Computed values

| crystal | symmetry | functional | result |
|---|---|---|---|
| RbVO(P2O7) | P21/c | r²SCAN | mean Bader basin volume (Rb) 27.0 Å³; mean Bader basin volume (V) 6.4 Å³; mean Bader basin volume (P) 2.8 Å³; mean Bader basin volume (O) 16.1 Å³ |
| RbCdScSe3 (rubidium cadmium scandium selenide) | P21/m | r²SCAN+rVV10 | mean Bader basin volume (Rb) 28.4 Å³; mean Bader basin volume (Cd) 19.3 Å³; mean Bader basin volume (Sc) 11.2 Å³; mean Bader basin volume (Se) 36.3 Å³ |
| Pd-Pt-Ga compound PdPt3Ga | Cmcm | r²SCAN | mean Bader basin volume (Pd) 14.2 Å³; mean Bader basin volume (Pt) 16.6 Å³; mean Bader basin volume (Ga) 10.6 Å³ |
| calcium fluorovanadate | P-1 | r²SCAN | mean Bader basin volume (Ca) 12.0 Å³; mean Bader basin volume (V) 7.3 Å³; mean Bader basin volume (O) 15.2 Å³; mean Bader basin volume (F) 17.3 Å³ |
| C26H32Cl4N4O2Pt | P-1 | r²SCAN+rVV10 | mean Bader basin volume (N) 13.3 Å³; mean Bader basin volume (H) 6.8 Å³; mean Bader basin volume (Pt) 13.9 Å³; mean Bader basin volume (C) 9.3 Å³; mean Bader basin volume (O) 13.2 Å³; mean Bader basin volume (Cl) 28.0 Å³ |
| Sc-Ta-Co compound Sc2TaCo2 | Immm | r²SCAN | mean Bader basin volume (Sc) 11.5 Å³; mean Bader basin volume (Ta) 21.9 Å³; mean Bader basin volume (Co) 19.6 Å³ |
| CoMn3N4 (cobalt manganese nitride) | I-42m | r²SCAN | mean Bader basin volume (Co) 9.8 Å³; mean Bader basin volume (Mn) 9.4 Å³; mean Bader basin volume (N) 12.3 Å³ |
| CsYMnCl6 | P312 | r²SCAN+U+rVV10 | mean Bader basin volume (Cs) 39.1 Å³; mean Bader basin volume (Y) 13.9 Å³; mean Bader basin volume (Mn) 11.4 Å³; mean Bader basin volume (Cl) 33.9 Å³ |
| Ta3Al2Si4 | C2 | r²SCAN | mean Bader basin volume (Ta) 16.2 Å³; mean Bader basin volume (Al) 9.1 Å³; mean Bader basin volume (Si) 17.2 Å³ |
| C4H6O2N2 | P21/c | r²SCAN+rVV10 | mean Bader basin volume (C) 6.3 Å³; mean Bader basin volume (H) 4.3 Å³; mean Bader basin volume (O) 16.6 Å³; mean Bader basin volume (N) 12.9 Å³ |
| YMg2Pd | Cmcm | r²SCAN | mean Bader basin volume (Y) 19.5 Å³; mean Bader basin volume (Mg) 11.5 Å³; mean Bader basin volume (Pd) 43.7 Å³ |
| KV3O6(SeO3)2 | P63 | r²SCAN | mean Bader basin volume (K) 22.3 Å³; mean Bader basin volume (V) 6.5 Å³; mean Bader basin volume (Se) 15.8 Å³; mean Bader basin volume (O) 14.6 Å³ |
| La5PdTe2 | Pbam | r²SCAN+rVV10 | mean Bader basin volume (La) 27.3 Å³; mean Bader basin volume (Pd) 34.0 Å³; mean Bader basin volume (Te) 39.1 Å³ |
| CuReO3F2 | P21/m | r²SCAN | mean Bader basin volume (Cu) 11.3 Å³; mean Bader basin volume (Re) 9.2 Å³; mean Bader basin volume (O) 14.5 Å³; mean Bader basin volume (F) 13.4 Å³ |
| Ni7(PO4)6 | P-1 | r²SCAN+U | mean Bader basin volume (Ni) 8.8 Å³; mean Bader basin volume (P) 2.8 Å³; mean Bader basin volume (O) 13.1 Å³ |
| CsSc2F7 | Cmmm | r²SCAN | mean Bader basin volume (Cs) 31.7 Å³; mean Bader basin volume (Sc) 8.1 Å³; mean Bader basin volume (F) 14.4 Å³ |